Simulation summary

ωB97M-V//ωB97X-D3(BJ) predicts that the gas-phase reaction of RhCl(CO)2 with CH3C(O)OH to form Rh(CH3C(O)O)(CO)2 by proton transfer and HCl elimination (remark: this method missed its lab check on transition metals' reaction enthalpies) has a reaction enthalpy at 298 K of -40.0 kJ/mol, a Gibbs energy of reaction at 100 °C and 1 bar of -22.7 kJ/mol, a Gibbs energy of reaction at 200 °C and 1 bar of -18.0 kJ/mol, a Gibbs energy of reaction at 300 °C and 1 bar of -13.3 kJ/mol and a Gibbs energy of reaction at 400 °C and 1 bar of -8.7 kJ/mol.

r2SCAN-D4//ωB97X-D3(BJ) predicts that the gas-phase insertion RhCl3 + SiF2 → Rh(SiClF2)Cl2 (remark: the same calculation in ωB97M-V missed its lab check on transition metals' reaction enthalpies; a ground state's spin is unsure) has a reaction enthalpy at 298 K of -337.0 kJ/mol.

PW6B95-D3(BJ)//ωB97X-D3(BJ) predicts that the gas-phase oxidative addition Ru(dmbd)(CO)2 + CH3OH → RuH(CH3O)(dmbd)(CO)2 (dmbd: 2,3-dimethylbutadiene) (remark: the same calculation in ωB97M-V missed its lab check on transition metals' reaction enthalpies; a species has a lower, rearranged form) has a reaction enthalpy at 298 K of 7.6 kJ/mol.

r2SCAN-D4//ωB97X-D3(BJ) predicts that the homogeneous gas reaction MoOCl4 + GeH2 → MoO(GeH2Cl)Cl3 (bond insertion) (remark: the same calculation in ωB97M-V missed its lab check on transition metals' reaction enthalpies) has a reaction enthalpy at 298 K of -209.8 kJ/mol.

ωB97M-V//ωB97X-D3(BJ) predicts that the protonolysis reaction SiBr3F(g) + HF(g) → SiBr2F2(g) + HBr(g) has a reaction enthalpy at 298 K of -61.0 kJ/mol, a Gibbs energy of reaction at 100 °C and 1 bar of -63.5 kJ/mol, a Gibbs energy of reaction at 200 °C and 1 bar of -64.3 kJ/mol, a Gibbs energy of reaction at 300 °C and 1 bar of -65.1 kJ/mol and a Gibbs energy of reaction at 400 °C and 1 bar of -65.9 kJ/mol.

PBE0-D3(BJ)//ωB97X-D3(BJ) gives the gas-phase insertion MoCp2Cl2 + SiCl2 → Mo(SiCl3)Cp2Cl (remark: the same calculation in ωB97M-V missed its lab check on transition metals' reaction enthalpies) a reaction enthalpy at 298 K of -266.9 kJ/mol.

ωB97M-V//ωB97X-D3(BJ) gives the gas-phase abstraction pathway from SiH2Cl2 + F to SiHCl2 + HF a reaction enthalpy at 298 K of -174.7 kJ/mol, a Gibbs energy of reaction at 100 °C and 1 bar of -184.0 kJ/mol, a Gibbs energy of reaction at 200 °C and 1 bar of -186.4 kJ/mol, a Gibbs energy of reaction at 300 °C and 1 bar of -188.9 kJ/mol and a Gibbs energy of reaction at 400 °C and 1 bar of -191.2 kJ/mol.

PW6B95-D3(BJ)//ωB97X-D3(BJ) gives the ligand-exchange pathway from Co(CH2CHCH2)(CO)3 + TiCl4 to CoCl(CO)3 + Ti(CH2CHCH2)Cl3 in the gas phase (remark: not checked against measurements) a reaction enthalpy at 298 K of 47.1 kJ/mol.

CCSD(T)//ωB97X-D3(BJ) predicts that the ligand-exchange pathway from ReF6 + SiH2Cl2 to ReClF5 + SiH2ClF in the gas phase (remark: not checked against measurements; strong spin-orbit coupling is left out) has a reaction enthalpy at 298 K of -45.6 kJ/mol.

PW6B95-D3(BJ)//ωB97X-D3(BJ) gives the protonolysis reaction TaH2F3(g) + H2(g) → TaH3F2(g) + HF(g) (remark: the same calculation in ωB97M-V missed its lab check on transition metals' reaction enthalpies) a reaction enthalpy at 298 K of 160.2 kJ/mol.

ωB97M-V//ωB97X-D3(BJ) gives the gas-phase insertion CrO2Cl2 + SiF2 → CrO2(SiClF2)Cl (remark: this method missed its lab check on transition metals' reaction enthalpies; a species has a lower, rearranged form) a reaction enthalpy at 298 K of -182.1 kJ/mol, a Gibbs energy of reaction at 100 °C and 1 bar of -125.0 kJ/mol, a Gibbs energy of reaction at 200 °C and 1 bar of -108.7 kJ/mol, a Gibbs energy of reaction at 300 °C and 1 bar of -92.5 kJ/mol and a Gibbs energy of reaction at 400 °C and 1 bar of -76.3 kJ/mol.

ωB97M-V//ωB97X-D3(BJ) gives the ligand-exchange pathway from RuHF4 + AlH3 to RuH2F3 + AlH2F in the gas phase (remark: not checked against measurements; a species has a lower, rearranged form; a species is a high-lying doublet, not what would really form) a reaction enthalpy at 298 K of -102.2 kJ/mol, a Gibbs energy of reaction at 100 °C and 1 bar of -110.7 kJ/mol, a Gibbs energy of reaction at 200 °C and 1 bar of -112.8 kJ/mol, a Gibbs energy of reaction at 300 °C and 1 bar of -114.8 kJ/mol and a Gibbs energy of reaction at 400 °C and 1 bar of -116.8 kJ/mol.

PBE0-D3(BJ)//ωB97X-D3(BJ) predicts that the gas-phase oxidative addition WCp2 + HI → WHCp2I (remark: the same calculation in ωB97M-V missed its lab check on transition metals' reaction enthalpies; strong spin-orbit coupling is left out) has a reaction enthalpy at 298 K of -244.3 kJ/mol.

PW6B95-D3(BJ)//ωB97X-D3(BJ) predicts that the gas-phase ligand exchange RhF6 + AlI3 → RhF5I + AlFI2 (remark: not checked against measurements; spin-contaminated; a ground state's spin is unsure) has a reaction enthalpy at 298 K of -198.7 kJ/mol.

ωB97M-V//ωB97X-D3(BJ) predicts that Ru(tmm)(CO)2 + GeH4 → RuH(GeH3)(tmm)(CO)2 (oxidative addition, gas phase) (tmm: trimethylenemethane) (remark: this method missed its lab check on transition metals' reaction enthalpies; a species has a lower, rearranged form; the bond is only partly broken in the product) has a reaction enthalpy at 298 K of -108.6 kJ/mol, a Gibbs energy of reaction at 100 °C and 1 bar of -54.2 kJ/mol, a Gibbs energy of reaction at 200 °C and 1 bar of -39.2 kJ/mol, a Gibbs energy of reaction at 300 °C and 1 bar of -24.3 kJ/mol and a Gibbs energy of reaction at 400 °C and 1 bar of -9.5 kJ/mol.

r2SCAN-D4//ωB97X-D3(BJ) gives the gas-phase ligand exchange TaH3Cp2 + Al(CH3)3 → TaH2(CH3)Cp2 + AlH(CH3)2 (remark: not checked against measurements) a reaction enthalpy at 298 K of 70.8 kJ/mol.

PW6B95-D3(BJ)//ωB97X-D3(BJ) predicts that the gas-phase protolysis SiH(CH3)3 + CH3CH2OH → SiH(CH3)2(OCH2CH3) + CH4 has a reaction enthalpy at 298 K of -107.9 kJ/mol.

PW6B95-D3(BJ)//ωB97X-D3(BJ) gives the gas-phase ligand exchange WHF5 + SiH4 → WH2F4 + SiH3F (remark: not checked against measurements) a reaction enthalpy at 298 K of -34.1 kJ/mol.

r2SCAN-D4//ωB97X-D3(BJ) gives the gas-phase protolysis SiH(N(CH3)2)3 + HBr → SiHBr(N(CH3)2)2 + HN(CH3)2 a reaction enthalpy at 298 K of -38.9 kJ/mol.

ωB97M-V//ωB97X-D3(BJ) gives the gas-phase protolysis GeCl4 + H2O2 → GeCl3OOH + HCl a reaction enthalpy at 298 K of 28.9 kJ/mol, a Gibbs energy of reaction at 100 °C and 1 bar of 27.4 kJ/mol, a Gibbs energy of reaction at 200 °C and 1 bar of 27.0 kJ/mol, a Gibbs energy of reaction at 300 °C and 1 bar of 26.5 kJ/mol and a Gibbs energy of reaction at 400 °C and 1 bar of 26.0 kJ/mol.

ωB97M-V//ωB97X-D3(BJ) gives the gas-phase ligand exchange MoO2F2 + SiCl4 → MoO2ClF + SiCl3F (remark: not checked against measurements) a reaction enthalpy at 298 K of -49.4 kJ/mol, a Gibbs energy of reaction at 100 °C and 1 bar of -55.9 kJ/mol, a Gibbs energy of reaction at 200 °C and 1 bar of -57.7 kJ/mol, a Gibbs energy of reaction at 300 °C and 1 bar of -59.4 kJ/mol and a Gibbs energy of reaction at 400 °C and 1 bar of -61.1 kJ/mol.

PW6B95-D3(BJ)//ωB97X-D3(BJ) predicts that the abstraction reaction Ti(CH3)Cl3 + SiCl3 → Ti(CH3)Cl2 + SiCl4 in the gas phase (remark: the same calculation in ωB97M-V missed its lab check on transition metals' reaction enthalpies) has a reaction enthalpy at 298 K of -50.2 kJ/mol.

PW6B95-D3(BJ)//ωB97X-D3(BJ) gives the ligand-exchange pathway from NbI5 + SiH(CH3)3 to NbHI4 + SiI(CH3)3 in the gas phase (remark: not checked against measurements) a reaction enthalpy at 298 K of -6.3 kJ/mol.

CCSD(T)//ωB97X-D3(BJ) predicts that the ligand-exchange pathway from SiHCl(CH3)2 + BH3 to SiH2ClCH3 + BH2CH3 in the gas phase (remark: not checked against measurements) has a reaction enthalpy at 298 K of -1.3 kJ/mol.

ωB97M-V//ωB97X-D3(BJ) predicts that the gas-phase protolysis TaH2Cp2(OH) + H2O → TaHCp2(OH)2 + H2 (remark: this method missed its lab check on transition metals' reaction enthalpies) has a reaction enthalpy at 298 K of -45.7 kJ/mol, a Gibbs energy of reaction at 100 °C and 1 bar of -34.1 kJ/mol, a Gibbs energy of reaction at 200 °C and 1 bar of -31.2 kJ/mol, a Gibbs energy of reaction at 300 °C and 1 bar of -28.6 kJ/mol and a Gibbs energy of reaction at 400 °C and 1 bar of -26.2 kJ/mol.

PBE0-D3(BJ)//ωB97X-D3(BJ) gives the gas-phase abstraction Rh(MeCp)(chd) + Br → Rh(cyclo[C(CH2)CHCHCHCH])(chd) + HBr (chd: 1,3-cyclohexadiene) (remark: the same calculation in ωB97M-V missed its lab check on transition metals' reaction enthalpies) a reaction enthalpy at 298 K of 10.0 kJ/mol.

PW6B95-D3(BJ)//ωB97X-D3(BJ) predicts that the gas-phase ligand exchange SiH2I2 + AlI3 → SiHI3 + AlHI2 (remark: not checked against measurements) has a reaction enthalpy at 298 K of 62.8 kJ/mol.

PBE0-D3(BJ)//ωB97X-D3(BJ) gives the gas-phase protolysis Co(acac)2 + CH3CH(CH3)OH → Co(CH3CH(CH3)O)(acac) + Hacac (Hacac: acetylacetone (enol), acac: acetylacetonate) (remark: the same calculation in ωB97M-V missed its lab check on transition metals' reaction enthalpies) a reaction enthalpy at 298 K of 113.1 kJ/mol.

ωB97M-V//ωB97X-D3(BJ) gives the gas-phase protolysis Al(N(CH3)2)3 + N2H4 → Al(N(CH3)2)2(NH2NH) + HN(CH3)2 a reaction enthalpy at 298 K of 2.5 kJ/mol, a Gibbs energy of reaction at 100 °C and 1 bar of -5.9 kJ/mol, a Gibbs energy of reaction at 200 °C and 1 bar of -8.3 kJ/mol, a Gibbs energy of reaction at 300 °C and 1 bar of -10.7 kJ/mol and a Gibbs energy of reaction at 400 °C and 1 bar of -13.3 kJ/mol.

PW6B95-D3(BJ)//ωB97X-D3(BJ) predicts that the ligand-exchange pathway from MoO2F2 + BCl3 to MoO2ClF + BCl2F in the gas phase (remark: not checked against measurements) has a reaction enthalpy at 298 K of -63.6 kJ/mol.

PW6B95-D3(BJ)//ωB97X-D3(BJ) gives the gas-phase protolysis Al(N(CH3)2)3 + CH3SH → Al(N(CH3)2)2(CH3S) + HN(CH3)2 a reaction enthalpy at 298 K of -19.1 kJ/mol.

PW6B95-D3(BJ)//ωB97X-D3(BJ) predicts that the oxidative addition RhH(CO)3(g) + N2H4(g) → RhH(NH2)2(CO)3(g) (remark: the same calculation in ωB97M-V missed its lab check on transition metals' reaction enthalpies) has a reaction enthalpy at 298 K of 10.2 kJ/mol.